Simulation summary

Compound, Symmetry, System, Functional, Maximum distance from F to its first-shell neighbors [Å], Relative change in the (010) interplanar spacing [%]
monoclinic FrAgF5, C2/m, -1% biaxial strain in the (010) plane, DFT (r2SCAN), 2.115, 0.305